Computed values

According to r2SCAN+rVV10, VSbSe4 [C2/m, no. 12] has a ΔH_f of -0.54 eV atom⁻¹.
According to r2SCAN+rVV10, LiTl2SbSe4 [I-4, no. 82] has a ΔH_f of -0.51 eV atom⁻¹.
At the r²SCAN level, HfCo4B [P6/mmm, no. 191] shows a ΔH_f of -0.23 eV atom⁻¹.
According to r²SCAN, Ti4Co9 [R-3m, no. 166] has a ΔH_f of -0.17 eV atom⁻¹.
At the r2SCAN+rVV10 level, Rb3PuSb2Te6 [C2/m, no. 12] shows a ΔH_f of -0.89 eV atom⁻¹.
At the r²SCAN level, Er2Cr2C3 [C2/m, no. 12] shows a ΔH_f of -0.39 eV atom⁻¹.
According to r²SCAN, Zn2InGa9 [I41/amd] has a ΔH_f of 0.11 eV atom⁻¹.
According to r²SCAN, VFeNiRh [Pmmm, no. 47] has a ΔH_f of -0.29 eV atom⁻¹.
At the r²SCAN level, AgAu5 [P-62m, no. 189] shows a ΔH_f of -0.03 eV atom⁻¹.
According to r2SCAN+rVV10, Rb3AsSe4 [Pnma] has a ΔH_f of -0.99 eV atom⁻¹.
According to r²SCAN, LaTiPt2Al [I-4m2, no. 119] has a ΔH_f of -1.10 eV atom⁻¹.
At the r²SCAN level, Ir4Zn3Si [I4/mmm] shows a ΔH_f of -0.40 eV atom⁻¹.
According to r²SCAN, Na2Mg(SeO4)2·2H2O [P-1] has a ΔH_f of -1.40 eV atom⁻¹.
At the r²SCAN level, IrZn4 [Im-3m, no. 229] shows a ΔH_f of -0.15 eV atom⁻¹.
According to r²SCAN, Ca8PdCu2 [Cm, no. 8] has a ΔH_f of -0.10 eV atom⁻¹.
At the r²SCAN level, Mg4RhIrGe2 [P-6m2, no. 187] shows a ΔH_f of -0.52 eV atom⁻¹.
At the r2SCAN+U level, GdNi2O4 [C2/c] shows a ΔH_f of -1.98 eV atom⁻¹.
According to r2SCAN+rVV10, Fr4KBr5 [I4/m] has a ΔH_f of -1.93 eV atom⁻¹.
At the r²SCAN level, Y3Au2Al9 [Immm] shows a ΔH_f of -0.56 eV atom⁻¹.
At the r²SCAN level, Ba2ZnF6 [Cmce, no. 64] shows a ΔH_f of -3.67 eV atom⁻¹.
According to r²SCAN, LaAl3Ge3 [R-3] has a ΔH_f of -0.38 eV atom⁻¹.
According to r²SCAN, CaAg5Al7 [Imm2] has a ΔH_f of -0.15 eV atom⁻¹.
At the r²SCAN level, TiSnAs [P4/nmm, no. 129] shows a ΔH_f of -0.56 eV atom⁻¹.
At the r²SCAN level, NiMn2N2 [C2/m, no. 12] shows a ΔH_f of -0.29 eV atom⁻¹.